CsMgAcF6 (Imma)
functional: r2SCAN
nearest neighbours (Mg–F): 1.98 Å
nearest neighbours (Ac–F): 2.44 Å
nearest neighbours (Cs–F): 3.02 Å

Ni3Pd2Pt3 (Pmmm)
functional: r2SCAN
resistivity times mean free path along worst axis: 8.45 ×10⁻¹⁶ Ω m²
spin polarisation of current: 21 %

Ba3Mg3Sn8 (Immm)
functional: r2SCAN
calculated band gap with spin-orbit coupling: 0.00 eV

La6Pd13Zn4 (Im-3m)
functional: r2SCAN
remark: metallic, and in good metals electrons carry most of the heat
electronic thermal conductivity by Wiedemann Franz at 300 K: 17 W/(m K)
bulk over shear modulus: 2.92
longitudinal sound speed: 4.14 km/s
transverse sound speed: 2.01 km/s
mean sound speed: 2.26 km/s
Debye temperature: 248 K
minimum lattice thermal conductivity: 0.62 W/(m K)